Calculated properties

FeBi2F8 (C2/m), (010) surface, 7.3 Å film by GGA-PBEsol -> largest local magnetic moment (spin contribution) 3.420 μ_B
Si2CN4 (Pc), V substituting for Si, 1 in 8 by HSE06 (remark: doubtful: two programs disagree under PBEsol) -> largest local magnetic moment (spin contribution) 0.968 μ_B